DFT results

formula & theory & remark & electron barrier [eV] & hole barrier [eV] \\
\hline
ZrGeO$_4$(001) contacted by YZn(100) & r2SCAN+rVV10 with HSE06 band edges & this method failed a lab check: a barrier's change between two metals on one substrate & 0.816 & 5.01 \\